{"formula": "single Cu adatom on bare α-quartz SiO2(0001), closed by siloxane bridges", "xc": "transition-state theory on PBEsol", "remark": "the same calculation in r2SCAN+rVV10 missed its lab check on barriers; the search for paths was incomplete; the prefactor is assumed, and may be tenfold off; only a scale, as the barrier is under 3 kT", "hopping rate per path in the second easiest direction at 25 °C [s⁻¹]": 5.8e+11, "hopping rate per path in the second easiest direction at 100 °C [s⁻¹]": 1.2e+12, "hopping rate per path in the second easiest direction at 250 °C [s⁻¹]": 2.8e+12, "hopping rate per path in the second easiest direction at 400 °C [s⁻¹]": 4.9e+12}
{"formula": "InGaZnO4 in a low-density amorphous state at 5.53 g/cm³", "case": "Zn atom (bonded to 3 O; to 4 O without the defect; 2.13 Å from the defect) at an O vacancy (charge +2; the missing O was bonded to 2 Ga and 3 Zn; nearest metals Zn at 2.1 Å, Ga at 2.2 Å, Zn at 2.4 Å, Zn at 2.4 Å and Ga at 2.8 Å)", "xc": "r2SCAN", "remark": "such values missed their lab check; a learned potential made the glass; includes a lasting rearrangement of the glass", "⁶⁷Zn quadrupole coupling C_Q (eQV_zz/h) [MHz]": 48.3, "electric field gradient asymmetry parameter": 0.51}